Compound, Symmetry, System, Theory, Remark, Result
Fe1 Ir2 Ti3(101), P4/mmm, 5.6 Å thick film, DFT-HSE06, doubtful, electronic DOS in a window of about ±0.2 eV centered on the Fermi energy 0.369 states/eV per atom
Ga1 Si3 Y3(010), Imm2, 10.4 Å thick film, r2SCAN+SOC, -, electronic DOS in a window of about ±0.2 eV centered on the Fermi energy 0.547 states/eV per atom
Mn1 Ni2(001), I4_1/amd, 10.8 Å thick film, HSEsol, -, electronic DOS in a window of about ±0.2 eV centered on the Fermi energy 0.205 states/eV per atom; spin polarization near the Fermi level 9.11 %; max. atomic spin moment m_s 4.113 μ_B
Au2 In1 La3 Mg3(10-10), P-62m, 13.1 Å thick film, MS-B86bl, -, electronic DOS in a window of about ±0.2 eV centered on the Fermi energy 0.801 states/eV per atom
NiTeS, P3m1, "sheet, 4 layers", DFT-r2SCAN, -, electronic DOS in a window of about ±0.2 eV centered on the Fermi energy 0.435 states/eV per atom
SrPtGa3, I4mm, "(100) surface, 10.9 Å film", DFT-PBEsol, doubtful, electronic DOS in a window of about ±0.2 eV centered on the Fermi energy 0.495 states/eV per atom
Hf1 In1 Pd2, -, "(110)-cut slab, ~10 Å thick, outermost In replaced by Mg", DFT-HSE06, -, electronic DOS in a window of about ±0.2 eV centered on the Fermi energy 0.446 states/eV per atom
In1 Rh2 Ta2, I4/mmm, -, TM, -, electronic DOS in a window of about ±0.2 eV centered on the Fermi energy 0.714 states/eV per atom